First-principles data

bare (111)-oriented rhodium surface, C atom (bonded to 3 H and Si; one of 3 alike) of intact adsorbed SiMe3(OH), adsorbate coverage of 1.01 per nm² by r2SCAN+rVV10 => shortest C–H bond length 1.09 Å, length of the longest carbon–hydrogen bond 1.10 Å, carbon–silicon bond length 1.85 Å, height h above the top non-H atom of the adsorbate-free slab 3.4 Å
clean 4H-SiC (11-20), C atom (in C2H5; bonded to 3 H and C) of reacted ZnEt2 (split into C2H5Zn (on C and Si) and C2H5 (on Si)), adsorbate coverage of 0.93 per nm² by r2SCAN+rVV10 (remark: other products may be lower) => shortest C–H bond length 1.09 Å, length of the longest carbon–hydrogen bond 1.10 Å, r(C-C) 1.53 Å, height h above the top non-H atom of the adsorbate-free slab 2.8 Å
pristine β-Si3N4(0001), C atom (bonded to 2 H, N and C; C-N 1.50 Å, C-C 1.52 Å) of intact adsorbed Hf(NEtMe)4, adsorbate coverage of 0.67 per nm² by r2SCAN+rVV10 (remark: the surface is metastable, as it has a lower form; partly dissociated, with a bond stretched by over 18%) => shortest C–H bond length 1.08 Å, length of the longest carbon–hydrogen bond 1.09 Å, height h above the top non-H atom of the adsorbate-free slab 1.8 Å
bare anatase TiO2(101), C atom (in C2H6N; bonded to 3 H and N; one of 4 alike) of the adsorbed product of the step Hf(NMe2)3* → Hf(NMe2)2* + NMe2* (earlier: Hf(NMe2)4 dissociates at its bond to NMe2), coverage 0.86 per nm² by r2SCAN+rVV10 (remark: the product may have lower forms) => shortest C–H bond length 1.09 Å, length of the longest carbon–hydrogen bond 1.10 Å, carbon–nitrogen bond length 1.46 Å, height h above the top non-H atom of the adsorbate-free slab 1.8 Å
a-HfO2 functionalized with OH at 6.7 groups/nm², C atom (in C6H19AlN3; bonded to 3 H and N; one of 6 alike) of reacted Al(NMe2)3 (turned into C6H19AlN3 (with H from the slab, on Hf and O)), adsorbate coverage of 0.84 per nm² by r2SCAN+rVV10 (remark: one small patch, and a learned potential made the glass; other products may be lower) => shortest C–H bond length 1.09 Å, length of the longest carbon–hydrogen bond 1.10 Å, carbon–nitrogen bond length 1.47 Å, height h above the top non-H atom of the adsorbate-free slab 1.6 Å
amorphous Al2O3 with 7.2 OH per nm², C atom (in a molecule with no bond to the surface; bonded to 2 H and 2 C; one of 2 alike) of intact adsorbed tricarbonyl(1,3-cyclohexadiene)ruthenium, coverage 0.90 per nm² by r2SCAN+rVV10 (remark: one small patch, and a learned potential made the glass; the surface is metastable, as it has a lower form) => shortest C–H bond length 1.09 Å, length of the longest carbon–hydrogen bond 1.10 Å, smallest bonded C–C distance 1.51 Å, maximum C–C bond length 1.53 Å, height h above the top non-H atom of the adsorbate-free slab 1.8 Å
α-quartz SiO2(10-10) with 7.6 vicinal silanols per nm², C atom (bonded to 3 H and Al; C-Al 1.95 Å) of intact adsorbed AlMe2Cl, adsorbate coverage of 0.76 per nm² by r2SCAN+rVV10 => shortest C–H bond length 1.09 Å, length of the longest carbon–hydrogen bond 1.10 Å, height h above the top non-H atom of the adsorbate-free slab 2.6 Å